Computed values

Within DFT-r2SCAN, Cs2K2Cd3O5 in #2 is found to have a lattice thermal conductivity along the most conductive direction at 300 K (BTE, r2SCAN) of 1.01 W/m·K.